DFT results

| crystal | space group | method | E_f [eV per atom] |
|---|---|---|---|
| CdHg3STe3 | R3m | PBEsol | -0.20 |